Simulation summary

Task: estimate the GW (G0W0@r²SCAN) result for Ag6AsPS8 [Pm, no. 6] (constrained to the Ag6AsPSe8 lattice).
Answer: computed VBM–CBM gap 1.64 eV

Task: estimate the HSE03 result for BaMg2P2O8 [P-3] (-1% biaxial strain in the (0001) plane).
Answer: computed VBM–CBM gap 6.45 eV

Q: What does GGA-PBEsol give for ReB3 [R-3m] (-1.5% biaxial strain in the (0001) plane)?
A: The computed VBM–CBM gap is 0.00 eV.

Q: What does r²SCAN give for AcMnTeO6 [P-31m] (remark: not the ground state)?
A: The computed VBM–CBM gap is 0.00 eV.